First-principles data

crystal, system, method, remark, equilibrium charge state with EF = E_VBM of GaAs [e], q (EF at GaAs CBM) [e]
interstitial H near the interface of HfO2 on GaAs(110), "6.2 Å into the GaAs from interface 2, the lower (110) face of GaAs against HfO2, bonded to 1 As + 1 Ga at charge +1, bonded to 1 Ga at charge -1", DFT-HSE06, one site in one model; shallow levels aren't counted; its depth differs with its charge, 1, -1